Ba3Sr2N2S2 in Cm by r2SCAN+SOC => volume per atom 28.4 Å³ per atom
Sr2PtAl in R3m, +1% strain applied along the [11-20] axis by BEEF-vdW => volume per atom 34.5 Å³ per atom